Computed values

According to r2SCAN meta-GGA, Ca3Sc2Ti3O12 (No. 230) has a decomposition energy (negative if stable) of 2 meV atom⁻¹.